Simulation summary

WC run on HfSi in Fm-3m, #225 (remark: doubtful: it includes the strain energy of another functional's geometry) finished: energy per atom referenced to the Pnma structure = 281.2 meV per atom